Computed values

Q: What does r²SCAN give for the (311) surface of Zr3NbNi2 (space group Fd-3m) (no spin)?
A: The surface energy is 2.11 J/m2.

Q: What does r²SCAN give for the trigonal Mg2CaN2 (0001) surface (space group P-3m1)?
A: The surface energy is 0.95 J/m2.